First-principles data

Co3Ni7 (space group C2/m, no. 12), (100) face
functional: r2SCAN meta-GGA
surface energy: 2.53 J/m²

Ba2CuWO6 (space group I4/mmm, no. 139), temperature: 300
functional: Boltzmann equation in r2SCAN+U
mean width of the phonons, as a share of their frequency, in r2SCAN+U at 300 K: 2.1 %
share of the lattice thermal conductivity that is tunnelling between modes at 300 K by the Boltzmann equation in r2SCAN+U: 5.94 %

W5NiIr4 (space group Pmma, no. 51), gap: HSE06
functional: Meep, on r2SCAN
mask's difference in best focus between two pitches: 10.2 nm
contrast of the mask's dense lines: 91.7 %

MoS2 (space group P-6m2)
functional: r2SCAN+rVV10
density: 4.48 g/cm³
energy above competing phases: 25 meV/atom
cohesive energy: 5.02 eV/atom
expt.: MoS2 (hexagonal, P63/mmc): density = 5060 kg/m³ (298 K); MoS2 (molybdenite-2H, P63/mmc): cohesive energy = 1488.1 kJ/mol (298 K, enthalpy of atomisation from thermochemical data)

TlGeTaO5 (space group C2/c, no. 15)
functional: HSE06 hybrid DFT
calculated least direct gap: 2.72 eV
calculated band gap with spin-orbit coupling: 2.68 eV

HoScHg (space group Pnma, no. 62), (112) face
functional: r2SCAN meta-GGA
work function: 3.57 eV

KZnP (space group P6_3/mmc, no. 194), temperature: 300
functional: r2SCAN+rVV10
lattice thermal conductivity in its best direction at 300 K by the Boltzmann equation in r2SCAN: 8.93 W/(m K)
mean lattice thermal conductivity with one isotope of each element at 300 K by the Boltzmann equation in r2SCAN: 7.32 W/(m K)
share of the heat-carrying phonons' scattering that is by four-phonon collisions at 300 K by the Boltzmann equation in r2SCAN: 21.0 %
free path beyond which half of the heat is carried at 300 K by the Boltzmann equation in r2SCAN: 22.1 nm
lattice thermal conductivity along a at 300 K by the Boltzmann equation in r2SCAN: 8.93 W/(m K)
lattice thermal conductivity along b at 300 K by the Boltzmann equation in r2SCAN: 8.93 W/(m K)

Ti4N3 (space group Cmmm, no. 65), spin-orbit: if heavy
functional: isotropic Eliashberg theory in r2SCAN
superconducting temperature by isotropic Eliashberg theory in r2SCAN, with any correction for spin-orbit coupling: 1.5 K

BaBeSi (space group P6_3/mmc, no. 194), (10-12) face
functional: r2SCAN meta-GGA
surface energy: 0.70 J/m²

Hf5Si3 (space group I4/mcm, no. 140)
functional: r2SCAN meta-GGA
density: 11.11 g/cm³
cohesive energy: 6.47 eV/atom
states at Fermi level: 0.95 per eV per atom
expt.: Hf5Si3 (D8_8, P63/mcm): density = 10.8 g/cm³ (possibly stabilised by C, N, O or B impurities, X-ray density)

Ti2Ag5C (space group P-3m1, no. 164)
functional: r2SCAN meta-GGA
calculated band gap: 0.00 eV

TlInF6 (space group R-3, no. 148)
functional: HSE06 hybrid DFT
remark: or more
least vertical distance from the electrons' band to the next, near its edge, in HSE06: 3 eV
least vertical distance from the electrons' band to the next, near its edge, in HSE06, up to 5 eV: 5.00 eV

BAsO3 (space group P2_12_12_1, no. 19)
functional: G₀W₀@r2SCAN (with r2SCAN's spin-orbit coupling added)
calculated least direct gap by G0W0 with spin-orbit coupling: 7.89 eV
calculated excess of the least direct gap over the band gap by G0W0 with spin-orbit coupling: 0.12 eV

AgCdInS3 (space group Cm, no. 8)
functional: r2SCAN's bands fitted to HSE06's (with spin-orbit coupling)
band gap of the bands used, in HSE06 with spin-orbit coupling: 1.25 eV

calcium dicarbide (space group P6_3/mmc, no. 194)
functional: HSE06+D3
magnetic moment: 0.00 μB per atom

SrCoN (space group Cmcm), double counting: fixed, bands: r2scan, kelvin: 600, wavelength: 5000
functional: r2SCAN+DMFT at 600 K with no U on the anions and a fixed double counting
paramagnet's gap in DMFT's optics: 0.0 eV
reflectance at 5000 nm by DMFT: 61 %
absorption coefficient at 5000 nm by DMFT: 15.6 per μm
weight of the conductivity under 0.5 eV by DMFT, as a share of the bands': 69 %
solar absorptance of a flat surface by DMFT: 66 %
daylight transmittance of a metal's 10 nm film by DMFT: 63 %

CuOsF6 (space group P-1, no. 2)
functional: r2SCAN+U
shear modulus: 21 GPa
Young's modulus: 52 GPa

HfTaN2 (space group R-3m, no. 166)
functional: r2SCAN, from the optical spectrum
plasma energy of the free electrons: 8.87 eV

CdPtTe2Cl2 (space group P-3m1)
functional: r2SCAN+rVV10
bulk modulus: 29 GPa

KIO3 (space group R3c), (11-20) surface
functional: r2SCAN meta-GGA
surface energy: 0.26 J/m²

In2Al3BiSb4 (space group R3m)
functional: HSE06+D3
volume: 30.7 Å³ per atom

BaNd2MnO5 (space group I4/mcm, no. 140)
functional: r2SCAN+U
bulk modulus: 121 GPa

Ba4Bi3SnO12 (space group Im-3m)
functional: r2SCAN meta-GGA
volume: 16.0 Å³ per atom

BaAc3Co3NiC8 (space group P4_1, no. 76), temperature: 600, bands: hse06, carriers: electrons, doping: 19
functional: r2SCAN's bands fitted to HSE06's (without spin-orbit coupling)
band gap of the bands used, in HSE06: 0.73 eV